DFT-LDA run on CrMoAs₂(010) surface (#26), film thickness 12.5 Å finished: density of states within about 0.2 eV of the Fermi level = 0.984 states/eV per atom
r2SCAN meta-GGA run on HfGeS(100) surface (#129), film thickness 9.0 Å finished: density of states within about 0.2 eV of the Fermi level = 0.278 states/eV per atom
OFR2 run on Ta₂NbWC₂ (#156) finished: density of states within about 0.2 eV of the Fermi level = 0.326 states/eV per atom
EV93 run on Ag₃Te(100) surface (#139), film thickness 8.5 Å finished: density of states within about 0.2 eV of the Fermi level = 0.093 states/eV per atom
HSE06 hybrid DFT run on Pt₇Ag₅(100) surface (#10), film thickness 5.9 Å finished: density of states within about 0.2 eV of the Fermi level = 0.385 states/eV per atom
PBEsol+SOC run on FePt₂(001) surface (#141), film thickness 5.7 Å finished: density of states within about 0.2 eV of the Fermi level = 1.062 states/eV per atom, largest spin moment on one atom = 3.236 μB, largest orbital moment on one atom, in size = 0.085 μB
MS-B86bl run on V₂Pd₃(001) surface (#63), film thickness 8.7 Å finished: density of states within about 0.2 eV of the Fermi level = 1.082 states/eV per atom
r2SCAN meta-GGA run on ordered Ba₀.₅Sr₀.₂₅Ca₀.₂₅(110) surface (#99), film thickness 13.5 Å finished: density of states within about 0.2 eV of the Fermi level = 1.421 states/eV per atom
HSE12 run on Y₂Au₂Bi(100) surface (#127), film thickness 11.8 Å finished: density of states within about 0.2 eV of the Fermi level = 0.506 states/eV per atom
DFT-LDA run on TaRuO₄(110) surface (#109), film thickness 9.6 Å finished: density of states within about 0.2 eV of the Fermi level = 0.528 states/eV per atom, spin polarisation near the Fermi level = -27.82 %, largest spin moment on one atom = 0.723 μB
r²SCAN+SOC run on Zr₄PtSi(101) surface (#124), film thickness 8.3 Å finished: density of states within about 0.2 eV of the Fermi level = 0.936 states/eV per atom
HSE06 hybrid DFT run on bct Sn (I4/mmm), (101) surface, 7.7 Å film (remark: doubtful) finished: density of states within about 0.2 eV of the Fermi level = 0.438 states/eV per atom